Simulation summary

We ran LAK on r2SCAN geometries on an In atom (bonded to 6 O; 3.84 Å from the defect) at an O vacancy holding one H (charge +1; as H on metal; the missing O was bonded to 2 In and 1 Zn; nearest metals Zn at 1.8 Å, In at 2.1 Å, In at 2.6 Å, In at 3.7 Å and Zn at 3.8 Å) in amorphous In-Zn oxide (In:Zn = 2:1) (remark: such values missed their lab check, which had only other elements; a learned potential made the glass; includes a lasting rearrangement of the glass) and found that its C_Q (e²qQ/h) of ¹¹⁵In is 126 MHz. When an In atom (bonded to 5 O; to 6 O without the defect; 3.06 Å from the defect) at an O vacancy with two H 3.9 and 4.1 Å away (charge 0; as two H on metals; the missing O was bonded to 3 Ga; the metals nearest to the vacant site are Ga at 2.1 Å, Ga at 2.1 Å, Ga at 2.8 Å, Ga at 2.9 Å and Ga at 2.9 Å) in a-In-Ga-O (cation ratio In:Ga = 1:5) is calculated with HSE06 on r2SCAN geometries (remark: such values missed their lab check, which had only other elements; a learned potential made the glass; includes a lasting rearrangement of the glass; the sign means little, as η is near 1), the C_Q (e²qQ/h) of ¹¹⁵In is -182 MHz. We ran DFT-r2SCAN on an In atom (bonded to 5 O at 2.04 to 2.29 Å) in a-In-Ga-O (cation ratio In:Ga = 2:1) (no defects, quench #5) (remark: such values missed their lab check, which had only other elements; a learned potential made the glass) and found that its C_Q (e²qQ/h) of ¹¹⁵In is 245 MHz and its EFG asymmetry parameter η is 0.28. We ran DFT-r2SCAN on an In atom (bonded to 6 O at 2.10 to 2.38 Å) in amorphous In-Ga oxide (In:Ga = 1:1) (defect-free, quenched sample 5) (remark: such values missed their lab check, which had only other elements; a learned potential made the glass) and found that its C_Q (e²qQ/h) of ¹¹⁵In is 184 MHz and its EFG asymmetry parameter η is 0.40. We ran LAK on r2SCAN geometries on an In atom (bonded to 6 O and 1 H; to 6 O without the defect; 2.09 Å from the defect) at an O vacancy with one H 4.1 Å away (charge -1; as H on metal; the missing O was bonded to 1 In and 3 Zn; the metals nearest to the vacant site are In at 1.4 Å, Zn at 1.8 Å, Zn at 2.1 Å, Zn at 2.7 Å and Zn at 3.3 Å) in a-In-Zn-O (cation ratio In:Zn = 1:3) (remark: such values missed their lab check, which had only other elements; a learned potential made the glass; it may ionize in a larger cell; metals trap two of the electrons, and in HSE06 such forms are almost never as stable as charge +1) and found that its C_Q (e²qQ/h) of ¹¹⁵In is 110 MHz. When an In atom (bonded to 6 O; 3.34 Å from the defect) at interstitial H (charge -1; as H on metal; nearest metals Zn at 1.8 Å, In at 2.0 Å, In at 3.3 Å, In at 3.3 Å and In at 3.4 Å) in a-In-Zn-O (cation ratio In:Zn = 5:1) is calculated with LAK on r2SCAN geometries (remark: such values missed their lab check, which had only other elements; a learned potential made the glass; usually not the lowest form at this charge), the C_Q (e²qQ/h) of ¹¹⁵In is -323 MHz. When an In atom (bonded to 5 O at 2.06 to 2.26 Å) in amorphous InGaZnO_x (In/Ga/Zn molar ratio 4/1/1) (no defects, quench #5) is calculated with HSE06 on r2SCAN geometries (remark: such values missed their lab check, which had only other elements; a learned potential made the glass), the C_Q (e²qQ/h) of ¹¹⁵In is 162 MHz. We ran DFT-r2SCAN on an In atom (bonded to 5 O; to 4 O without the defect; 3.40 Å from the defect) at an O vacancy holding one H (charge +1; as H on metal; the missing O was bonded to 2 In, 1 Ga and 1 Zn; nearest metals Ga at 1.8 Å, Zn at 2.1 Å, In at 2.2 Å, In at 2.5 Å and In at 3.4 Å) in amorphous InGaZnO_x (In/Ga/Zn molar ratio 3/2/1) (remark: such values missed their lab check, which had only other elements; a learned potential made the glass; the sign means little, as η is near 1) and found that its C_Q (e²qQ/h) of ¹¹⁵In is 317 MHz and its EFG asymmetry parameter η is 0.93. When an In atom (bonded to 5 O; 2.54 Å from the defect) at interstitial H (charge -1; as a hydroxyl; nearest metals In at 2.5 Å, In at 2.5 Å, In at 2.5 Å, Ga at 2.9 Å and Ga at 3.1 Å) in a-In-Ga-O (cation ratio In:Ga = 1:2) is calculated with HSE06 on r2SCAN geometries (remark: such values missed their lab check, which had only other elements; a learned potential made the glass; metals trap two of the electrons, and in HSE06 such forms are almost never as stable as charge +1; includes a lasting rearrangement of the glass), the C_Q (e²qQ/h) of ¹¹⁵In is 193 MHz. When an In atom (bonded to 5 O; 3.23 Å from the defect) at two interstitial H from a split H2 (charge 0; as one H on metal and a hydroxyl; the metals nearest to either H are Zn at 1.7 Å, Zn at 1.7 Å, Zn at 2.3 Å, Ga at 2.4 Å and Ga at 2.6 Å) in amorphous InGaZnO4 of low density (5.53 g/cm³) is calculated with DFT-r2SCAN (remark: such values missed their lab check, which had only other elements; a learned potential made the glass), the C_Q (e²qQ/h) of ¹¹⁵In is -183 MHz and the EFG asymmetry parameter η is 0.52. We ran LAK on r2SCAN geometries on an In atom (bonded to 6 O; 3.44 Å from the defect) at interstitial H (charge +1; as a hydroxyl; nearest metals Zn at 2.5 Å, Zn at 2.5 Å, In at 2.6 Å, Zn at 2.9 Å and Zn at 2.9 Å) in amorphous In-Zn oxide (In:Zn = 1:1) (remark: such values missed their lab check, which had only other elements; a learned potential made the glass) and found that its C_Q (e²qQ/h) of ¹¹⁵In is -180 MHz. We ran HSE06 on r2SCAN geometries on an In atom (bonded to 6 O at 2.07 to 2.36 Å) (the lower in coupling of 2 such) in amorphous InGaZnO_x (In/Ga/Zn molar ratio 2/3/1) (no defects, quench #6) (remark: such values missed their lab check, which had only other elements; a learned potential made the glass) and found that its C_Q (e²qQ/h) of ¹¹⁵In is -245 MHz.